DFT results

* diamond cubic elemental silicon [Fd-3m, #227], gold-carbon pair (Au_Si–C_Si), charge -1, spin 1, about C3v symmetry, nucleus: Au with 1 C at 2.26 Å and 3 Si at 2.46 to 2.47 Å, part of the defect and with the most spin: HSE06 hybrid DFT (remark: transition-metal guests' couplings missed their lab check; the orbital term is left out, and may be large) ¹⁹⁷Au principal hyperfine coupling constant of smallest magnitude -30.9 MHz, principal component of the ¹⁹⁷Au HFC tensor with the middle absolute value -30.9 MHz, largest-magnitude ¹⁹⁷Au hyperfine A-tensor eigenvalue -53.9 MHz, core-polarization part of the isotropic ¹⁹⁷Au hyperfine coupling -8.61 MHz